First-principles data

At the r²SCAN level, Pd at the Σ5 (210)[001] symmetric tilt grain boundary in fcc Rh (substituting on the most compressed Rh site, one solute atom per 0.81 nm²) (remark: this method missed its lab check) shows a segregation energy from substitutional solution in bulk rhodium (negative when the solute is bound) of 0.00 eV.